Simulation summary

Q: What does DFT (PBEsol) give for ordered Ge1.5Si1.5N4 in C2, no. 5 ((010) in-plane biaxial strain of -2%)?
A: The average electron effective mass is 0.43 m_0.

Task: estimate the DFT (PBEsol) result for H4NF phase I ((0001) biaxial strain, ε∥ = +1%, ε⊥ = 0).
Answer: average electron effective mass 0.55 m_0

Task: estimate the DFT (PBE) result for TaNb2SbO10 in P4mm, no. 99.
Answer: average electron effective mass 0.38 m_0

Task: estimate the DFT (PBEsol) result for Sc3AlN4 in C2/m (remark: doubtful: the gap is so narrow that the bands may be inverted).
Answer: average electron effective mass 0.26 m_0